Simulation summary

Q: What does LDA give for cubic ordered Cd0.25Hg0.75Te (#215) (remark: doubtful: it includes the strain energy of another functional's geometry)?
A: The energy relative to the composition-weighted average of CdTe and HgTe in their F-43m forms is 2.865 meV per atom.

Q: What does HSE give for cubic ordered Cd0.75Hg0.25Te (#215) (remark: doubtful: it includes the strain energy of another functional's geometry)?
A: The energy relative to the composition-weighted average of CdTe and HgTe in their F-43m forms is 3.001 meV per atom.